Computed values

Task: estimate the GGA-PBEsol result for trigonal SnZn2O3 (No. 156).
Answer: formation enthalpy -1.25 eV atom⁻¹

Q: What does PET-MAD-S 1.6 (machine-learned potential) give for orthorhombic Ga3PAsSb (No. 44) (uniaxial strain ε = +1.2% along [001])?
A: The average volume per atom is 23.9 Å^3/atom.

Task: estimate the r²SCAN result for cubic CuMg (No. 221) (remark: without LO-TO splitting).
Answer: top zone-centre optical mode 245 cm⁻¹

Q: What does GGA-PBEsol give for epsilon-Fe3N?
A: The lattice parameter a is 4.578 Å, the unit-cell parameter c is 4.264 Å, the theoretical density is 7.790 g/cm³, the mean distance to the closest neighbouring atom is 1.877 Å, the minimum first-shell distance around Fe is 1.877 Å and the longest center-to-vertex distance in the Fe coordination polyhedron is 1.877 Å.
In the lab, it shows a = 4.698, c = 4.379 Å (siderazot) and a density of 7.36 g/cm³.

Task: estimate the GLLB-SC result for trigonal GeBi3SbTe7 (No. 156).
Answer: harmonic average of the effective mass of holes over crystal directions 0.099 m0

Task: estimate the GGA-PBE result for monoclinic Fe5Ni2 (No. 12) (ε_biax = -1.2% in the (001) plane).
Answer: average volume per atom 11.3 Å^3/atom

Q: What does GGA-PBEsol give for CSi7 (Pm)?
A: The S-wave velocity of the polycrystalline material is 5.065 km/s and the Debye temperature derived from elastic moduli is 648.8 K.

Q: What does GGA-PBEsol give for trigonal In2AlSb3 (No. 156)?
A: The elastic modulus C44 is 20.35 GPa, the Poisson's ratio from the Hill-averaged bulk and shear moduli is 0.287, the empirically predicted hardness H_V is 3.465 GPa, the polycrystalline longitudinal elastic wave velocity v_l is 3.823 km/s, the S-wave velocity of the polycrystalline material is 2.090 km/s and the Debye temperature derived from elastic moduli is 216.8 K.

Q: What does GFN1-xTB (tight binding) give for rhombohedral Sn3Ge6Si (No. 160) (+1% equibiaxial strain in (0001), other strain components zero)?
A: The strain energy per atom is 2.404 meV atom⁻¹ and the average of the two in-plane principal stresses (tension taken as positive) is 1.416 GPa.

Q: What does PBE+SOC give for trigonal AuCuCl2 (No. 156) (remark: doubtful: it includes the strain energy of another functional's geometry)?
A: The formation enthalpy is -0.13 eV atom⁻¹.

Q: What does GGA-PBEsol give for rhombohedral LaGa5Al2O12 (No. 146)?
A: The theoretical density is 6.002 g/cm³, the mean distance to the closest neighbouring atom is 1.933 Å, the lattice parameter a is 5.081 Å, the unit-cell parameter c is 27.23 Å and the La-site bond length averaged over the 6 nearest neighbours is 2.411 Å.

Task: estimate the GGA-PBE result for monoclinic Si3C2Ge (No. 8) (ε_biax = -1.6% in the (001) plane).
Answer: mean density of states in a window of roughly ±0.4 eV centred on E_F 0.141 states/eV per atom